- MnPt<sub>12</sub>In<sub>3</sub> (space group #123): r²SCAN mean Bader basin volume (Mn) 9.7 Å³, mean Bader basin volume (Pt) 17.2 Å³, mean Bader basin volume (In) 12.7 Å³
- Ag<sub>5</sub>Sb<sub>4</sub> (space group #139): r²SCAN unscreened plasma energy of free electrons 5.50 eV, least unscreened plasma energy over polarisations 5.16 eV, lowest plasmon 13.59 eV, plasmonic quality −ε1/ε2 at 633 nm 0.47, sunlight absorbed by an opaque piece 31 %, daylight through a 10 nm film 20 %
- BaZrSeS<sub>2</sub> (space group #123): r²SCAN+rVV10 shifted to the HSE06 gap refractive index at 589 nm (across c) 3.36, refractive index at 589 nm (along c) 3.61
- TiIr3B4 (space group P63/m): r²SCAN plasma frequency 2.72 eV, rms Fermi velocity 2.55 ×10⁵ m/s, resistivity times mean free path 19.1 ×10⁻¹⁶ Ω m², lowest plasma frequency 2.22 eV, highest plasma frequency 3.51 eV, resistivity times mean free path along best axis 12.3 ×10⁻¹⁶ Ω m²
- Pd<sub>3</sub>Cu<sub>2</sub>Ga (space group #65): r²SCAN interband ε2 (0.5 eV) 49, interband ε2 (0.75 eV) 24, interband ε2 (1 eV) 22, interband ε2 (1.25 eV) 23, interband ε2 (1.5 eV) 21, interband ε2 (2 eV) 17
- HfZrNiP (space group P21/m): r²SCAN field gradient Vzz (Hf) 5.96 ×10²¹ V/m², field gradient's asymmetry (Hf) 0.71, quadrupole coupling size (Hf) 486 MHz, highest NQR line (Hf) 98.4 MHz, field gradient Vzz (Zr) -3.20 ×10²¹ V/m², field gradient's asymmetry (Zr) 0.52
- YScNiRh (space group #216): r²SCAN volume 18 Å³ per atom
- Fe2Pd6Al (space group Fmmm): r²SCAN electrons per atom (filled shells, Fe 3d) 6.4, band centre from the Fermi level (filled shells, Fe 3d) -3.94 eV, electrons per atom (filled shells, Pd 4d) 9.4, band centre from the Fermi level (filled shells, Pd 4d) -3.16 eV, electrons per atom (filled shells, Al 3p) 2.2, band centre from the Fermi level (filled shells, Al 3p) -4.19 eV